Calculated properties

In-Ga-Zn oxide (amorphous, 2:1:3 metal atomic ratio), Zn atom (bonded to 4 O; 2.45 Å from the defect) at interstitial H (charge -1; as a hydroxyl; nearest metals Zn at 2.4 Å, Zn at 2.5 Å, Ga at 2.5 Å, In at 2.8 Å and Ga at 3.0 Å)
functional: LAK on r2SCAN geometries
remark: such values missed their lab check; a learned potential made the glass; metals trap two of the electrons, and in HSE06 such forms are almost never as stable as charge +1; includes a lasting rearrangement of the glass
quadrupole coupling C_Q of ⁶⁷Zn: 37.2 MHz